Calculated properties

[BEEF-vdW on rev-vdW-DF2 geometries] clean iridium (111) surface, ordered monolayer of the phosphonic acid C2H7O3P (R-PO(OH)2 → RPO3H* + ½ H2, R = ethyl) (remark: not checked against measurements; a thicker slab probably binds a little more strongly; a small difference, which magnifies errors): reaction energy per added molecule (on going from 3.93 to 4.49 per nm², negative if favourable) = -0.4 eV, reaction energy per added molecule (on going from 4.49 to 5.24 per nm², negative if favourable) = 0.3 eV
[r²SCAN on HSE06 geometries] ordered Hf₀.₅Zr₀.₅O₂ (space group Pc), Sc–La defect pair (Sc_Hf–La_Hf), polar orthorhombic phase, Hf and Zr in alternate (001) planes, charge -1, spin 1/2, about C1 symmetry, nucleus: O with 1 O at 2.08 Å, 2 Zr at 2.17 to 2.29 Å, 1 Hf at 2.20 Å and 1 Sc at 2.31 Å, 2.08 Å from the atom with the most spin (remark: this charge is never the stable one): quadrupole coupling eQVzz/h of ¹⁷O = -6.15 MHz, net spin on the atom (in its Voronoi cell) = 0.390 electrons
[r²SCAN] monoclinic HfO2 (space group P21/c), Al on Hf's site next to Al on Hf's site, net spin 1 μB at charge -1 and 0 μB at charge -2, in a metastable form at charge -1 (remark: one charge is never the lowest (negative U); from an extrapolated curve; such barriers missed their lab check, and real ones can be far lower): Marcus capture barrier (electron capture at charge -1) = 2.21 eV
[r²SCAN + transition-state theory] interstitial H in amorphous In-Si oxide (In:Si = 5:1), 155-atom sample no. 6 (remark: a learned potential made the glass; the activation energy is too high, to judge by measurements on In-Ga-Zn oxides): activation energy of the defect's diffusivity (charge +1, 100 to 400 °C) = 1.53 eV, log10 of the diffusivity's Arrhenius prefactor in cm²/s (charge +1, 100 to 400 °C) = -1.2
[r²SCAN+rVV10] single Cs atom on freestanding monolayer 1H-MoS₂ with a top-and-bottom S pair both substituted by O, where it lands, in a periodic sheet of 81 atoms (remark: the spin state depends on the k-mesh): highest filled level relative to the vacuum (on the atom's side) = -3.54 eV, lowest empty level relative to the vacuum (on the atom's side) = -3.46 eV
[DD-RSH-CAM] rhombohedral Bi2Te3 (space group R-3m), Co on Bi's site (remark: this charge state isn't settled): distance from the Co atom to its nearest neighbour, Te (charge -1) = 2.87 Å, displacement of the Co atom from the lattice site (charge -1) = 0.13 Å
[PBEsol on HSE06 geometries] zinc-blende SiGe (space group F-43m), Ga on Si's site next to interstitial H, an ordered alloy, charge -1, spin 1/2, about Cs symmetry, nucleus: Ge with 4 Si at 2.39 to 2.40 Å, 5.8 Å from the atom with the most spin, mean of 2 alike (remark: this charge is never the stable one; probably depends on the cell's size; the isotropic part lacks core polarization): isotropic ⁷³Ge hyperfine coupling a = -18.3 MHz, axial ⁷³Ge hyperfine coupling b (A∥ = a + 2b) = -0.17 MHz
[r²SCAN+rVV10] hydroxylated α-cristobalite SiO₂(101) (single silanols, 4.9 OH/nm²), band of the twist of CH2 bonded to C and O (the higher in wavenumber of 2 such; one mode per cell) at the reacting site after the step O-HfCl3* + glycol → O-HfCl2(OCH2CH2OH)* + HCl (earlier: HfCl4 binds at O-H and loses Cl as HCl), 1.6 nm² cell (remark: not checked against measurements; the product may have lower forms): infrared intensity (per cell, field normal to the surface) = 3.8 km/mol
[detailed balance with unit sticking on rev-vdW-DF2] NO* on Al-terminated Ni₂Al₃(101̄1) (remark: this method missed its lab check on binding energies): log10 of the desorption rate constant in s⁻¹ (200 °C) = -26.7, log10 of the desorption rate constant in s⁻¹ (300 °C) = -19.0, log10 of the desorption rate constant in s⁻¹ (400 °C) = -13.7
[r²SCAN on HSE06 geometries] gallium monophosphide (GaP), Au dopant on a Ga site (Au_Ga), charge +1, spin 3/2, about Td symmetry, nucleus: Ga with 4 P at 2.36 Å, 9.44 Å from the atom with the most spin, mean of 4 alike (remark: the ground state is unsure): net spin on the atom (in its Voronoi cell) = 0.000 electrons
[r²SCAN] Si (space group Fd-3m), Ga on Si's site at the Frank partial of vacancy type, Burgers vector 1/3⟨111⟩, line along ⟨110⟩, fault plane (111), core structure: 5/7 ring, with every atom fourfold, one defect per 15.4 Å of line (remark: this method missed its lab check): binding energy to the dislocation (positive if they attract, charge -1) = 0.48 eV
[DFT-LDA] Hf₀.₅Zr₀.₅O₂:(Al,F) in the polar Pca2₁ phase, 6.25% cation-site Al and 3.12% anion-site F, stress-free, one quasi-random Hf15Zr15Al2O62F2 cell: mean static permittivity (at fixed strain) = 22.4, static permittivity along the long axis a (at fixed strain) = 19.1, static permittivity along b (at fixed strain) = 24.2, static permittivity along the polar axis c (at fixed strain) = 23.8
[G0W0@ωB97X-D3(BJ)//ωB97X-D3(BJ)] gaseous GaH3(OH2), name: aquatrihydridogallium (remark: not checked against measurements): binding energy of occupied level 2 (counted from the highest, with levels of like energy grouped) = 13.6 eV, binding energy of occupied level 3 (counted from the highest, with levels of like energy grouped) = 15.4 eV, binding energy of occupied level 4 (counted from the highest, with levels of like energy grouped) = 17.2 eV, binding energy of occupied level 5 (counted from the highest, with levels of like energy grouped) = 20.6 eV, binding energy of occupied level 6 (counted from the highest, with levels of like energy grouped) = 25.5 eV, binding energy of occupied level 7 (counted from the highest, with levels of like energy grouped) = 34.2 eV
[PBEsol on HSE06 geometries] 4H-carborundum, vanadium dopant on a Si site paired with a F dopant on a C site, 4H polytype, charge +3, spin 1/2, on the quasi-cubic site of C and the quasi-cubic site of Si, about C1 symmetry, nucleus: Si with 4 C at 1.86 to 1.90 Å, 3.23 Å from the atom with the most spin: net spin on the atom (in its Voronoi cell) = 0.008 electrons
[HSE06 on r²SCAN geometries] Ga₂O₃ in the amorphous phase, O atom (bonded to 3 Ga; 3.63 Å from the defect) at interstitial H (charge +1; as a hydroxyl; nearest metals Ga at 2.4 Å, Ga at 2.5 Å, Ga at 2.7 Å, Ga at 3.0 Å and Ga at 3.5 Å) (remark: such values missed their lab check; a learned potential made the glass; includes a lasting rearrangement of the glass): quadrupole coupling C_Q of ¹⁷O = 5.52 MHz
[r²SCAN] NbN (space group Fm-3m), under a constant hydrostatic pressure of 8 GPa, in tension along [111], other stresses relaxed, stress and strain counted from the hydrostatic state (remark: in r2SCAN the structure is unstable, or nearly so, even before it's strained): true tensile stress (at 25% tensile strain) = 60.2 GPa, true tensile stress (at 27.5% tensile strain) = 68.6 GPa, true tensile stress (at 30% tensile strain) = 76.1 GPa, true tensile stress (at 32.5% tensile strain) = 83.4 GPa, true tensile stress (at 35% tensile strain) = 90.2 GPa, true tensile stress (at 37.5% tensile strain) = 96.2 GPa
[r²SCAN] InGaZnO4 (R3m) with Sn on 25% of the Zn sites (3.1×10²¹ cm⁻³), crystal with Ga and Zn in separate layers, periodic array of neutral dopants, at the undoped r2SCAN lattice, site symmetry m, no spin-orbit coupling (remark: not checked against measurements; the host is distorted throughout the cell; another form is close in energy, and other methods may prefer it; one dopant per cell can't show mixed charge states): number of free carriers per dopant in the host's bands = 0.00
[PBEsol on HSE06 geometries] alpha-aluminum(III) oxide (space group R3̄c), Y–Si defect pair (Y_Al–Si_Al), charge 0, spin 1/2, about C3 symmetry, nucleus: Al with 6 O at 1.83 to 2.01 Å, 3.39 Å from the atom with the most spin, mean of 3 alike (remark: this charge is never the stable one): quadrupole coupling eQVzz/h of ²⁷Al = 3.14 MHz, net spin on the atom (in its Voronoi cell) = 0.003 electrons
[r²SCAN ΔSCF on HSE06 geometries] amorphous SiO₂ with an amorphous Al₂O₃ overlayer, Si atom (bonded to 4 O at 1.56 to 1.77 Å; 2.7 Å from the defect's centre; 1.2 Å into the amorphous SiO2 from the interface) at an O vacancy (charge +2; 2.9 Å into the amorphous SiO2 from the interface) in a stack (remark: atoms' shifts narrowly missed their lab check; one small model of the interface; the frozen core made Si's shifts 12% too large in test molecules): core-level Si 2p binding-energy shift (relative to the mean line inside the amorphous SiO2 without the defect) = 1.35 eV
[r²SCAN+rVV10] bare GaAs (110) substrate, O atom (bonded to O, and to As of the surface) of intact adsorbed O2, coverage 0.74 per nm² (remark: a bond of the surface opens): bond length O-O = 1.50 Å, bond length O-As (to the surface) = 1.87 Å, height above the adsorbate-free surface's top heavy atom = 0.3 Å
[transition-state theory on r²SCAN+rVV10] non-crystalline Si₃N₄ with areal densities of 4.3 fluorine atoms/nm² and 4.3 NH groups/nm², etch step (*N)3SiF + FNO(g) → (*N)2SiF2 + *N(NO) (FNO breaking the Si-N back bond), at the Si that starts bonded to F at 1.58, N at 1.73, N at 1.77 and N at 1.80 Å, whose 1.77 Å bond breaks, 1.16 nm² cell (remark: this method missed its lab check on barriers; a lower path may exist; its edge-sharing tetrahedra may be unusually reactive; one patch of a glass that a learned potential made; one site of one small amorphous model; the saddle may be that of another motion; the surface is metastable, as it has a lower form): log10 of the rate of crossing the barrier in s⁻¹ (from the gas at 1 Torr, per free site, 25 °C) = -1.1, log10 of the rate of crossing the barrier in s⁻¹ (from the gas at 1 Torr, per free site, 250 °C) = -0.3, log10 of the rate of crossing the barrier in s⁻¹ (from the gas at 1 Torr, per free site, 600 °C) = 0.3, log10 of the rate constant of crossing the barrier in s⁻¹ (from the adsorbed state, 25 °C) = 2.4, log10 of the rate constant of crossing the barrier in s⁻¹ (from the adsorbed state, 250 °C) = 6.2, log10 of the rate constant of crossing the barrier in s⁻¹ (from the adsorbed state, 600 °C) = 8.2
[LDA on r²SCAN+rVV10 geometries] W/o-HfO₂/W stack in short circuit ((001)-oriented Pca2_1 film, (110)-oriented metal), 10 cation planes thick, bcc W strained to fit the film, abrupt single-domain model, polarization counted from cubic fluorite (remark: the same calculation in HSE06 missed its lab check): electron barrier (interface that the polarization points away from) = 1.52 eV, electron barrier (interface that the polarization points toward) = 1.96 eV, hole barrier (interface that the polarization points away from) = 2.79 eV, hole barrier (interface that the polarization points toward) = 2.35 eV
[rev-vdW-DF2] elimination of one N(CH₃)₂ ligand from surface-bound Mo((CH₃)₃CN)2(N(CH₃)₂)2, leaving Mo((CH₃)₃CN)2(N(CH₃)₂)* and N(CH₃)₂* on Mo(110) with a 14.3 Zn/nm² precoverage, 1.75 nm² cell (remark: this method missed its lab check on clean surfaces' barriers; DFT didn't follow the whole path; it binds differently on the clean surface): energy of the transition state less that on the clean surface, both relative to the gas = 3.51 eV
[ωB97M-V/C-PCM//B3LYP-D4] conversion of S(O)₂(OH)(OOH) and SiH(OH)₂(SiH₃) to H₂SO₄ and SiH(OH)₂(OSiH₃) in an aqueous medium, undissociated molecules at 1 mol/L in pure water, no explicit solvent (remark: checked against only a few measurements): Gibbs energy of reaction at 25 °C = -572.7 kJ/mol